Simulation summary

Task: estimate the r2SCAN result for Ta3MoCo2B4 (Pmm2).
Answer: modulus of rigidity 205 GPa and Young's modulus 500 GPa

Task: estimate the r2SCAN result for columbite-type SnO2.
Answer: modulus of rigidity 91 GPa and Young's modulus 238 GPa
When SnO2 (P42/mnm) is measured, the shear modulus is 98 GPa (polycrystal, 293 K) and the Young's modulus is 263 GPa (298 K).

Task: estimate the r2SCAN result for Ca4Bi2O9 (R32).
Answer: modulus of rigidity 42 GPa and Young's modulus 110 GPa

Task: estimate the r2SCAN result for TlInTeO6 (P321).
Answer: modulus of rigidity 53 GPa and Young's modulus 141 GPa

Q: What does r2SCAN give for Ta2N3F (P2_1)?
A: The modulus of rigidity is 117 GPa and the Young's modulus is 301 GPa.

Q: What does r2SCAN give for YIr2Si2 (I4/mmm)?
A: The modulus of rigidity is 115 GPa and the Young's modulus is 287 GPa.

Task: estimate the r2SCAN result for Zr3P (P4_2/n).
Answer: modulus of rigidity 69 GPa and Young's modulus 176 GPa

Task: estimate the r2SCAN result for Pt10In3Sn3 (R3m).
Answer: modulus of rigidity 46 GPa and Young's modulus 125 GPa

Q: What does r2SCAN give for Ti9Re7Ni2 (P-31m)?
A: The modulus of rigidity is 96 GPa and the Young's modulus is 251 GPa.

Task: estimate the r2SCAN result for ZnSiTeO6 (P312).
Answer: modulus of rigidity 75 GPa and Young's modulus 196 GPa

Q: What does r2SCAN give for L12 ErAl3?
A: The modulus of rigidity is 73 GPa and the Young's modulus is 171 GPa.

Q: What does r2SCAN give for WO3 (P31m)?
A: The modulus of rigidity is 57 GPa and the Young's modulus is 149 GPa.

Q: What does r2SCAN give for InZr2SnTe2 (P-4m2)?
A: The modulus of rigidity is 60 GPa and the Young's modulus is 146 GPa.

Task: estimate the r2SCAN result for Ca3ZnZr2Ti2O12 (P42/n).
Answer: modulus of rigidity 97 GPa and Young's modulus 248 GPa

Task: estimate the r2SCAN result for Ti2Cr3Ge (P6_3/mmc).
Answer: modulus of rigidity 73 GPa and Young's modulus 182 GPa

Q: What does r2SCAN give for Sc6ON2 (P-3m1)?
A: The modulus of rigidity is 49 GPa and the Young's modulus is 127 GPa.